{"formula": "Q³ α-cristobalite SiO2(101) surface (4.9 SiOH nm⁻²)", "case": "band of the O-H stretch of OH bonded to Si (2 modes per cell) at the reacting site before the step O-SiMe3* + [AlMe2(OiPr)]2 → O-Al2Me3(OiPr)2* + SiMe4 (earlier: SiMe3(NMe2) binds at O-H and loses NMe2 as HNMe2), 1.6 nm² cell", "xc": "PBEsol", "bond length averaged over the stretching bonds [angstrom]": 0.977}